Simulation summary

| formula | case | method | remark | ¹⁷O NMR quadrupolar coupling parameter C_Q [MHz] |
|---|---|---|---|---|
| amorphous InGaZnO_x (In/Ga/Zn molar ratio 2/1/3) | O atom (bonded to 1 In and 3 Zn; 3.66 Å from the defect) at interstitial H (charge -1; as a hydroxyl; nearest metals Zn at 2.5 Å, Ga at 2.7 Å, Zn at 2.7 Å, In at 2.9 Å and In at 2.9 Å) | LAK on r²SCAN geometries | such values missed their lab check; a learned potential made the glass; it may ionize in a larger cell; metals trap two of the electrons, and in HSE06 such forms are almost never as stable as charge +1; includes a lasting rearrangement of the glass | -2.69 |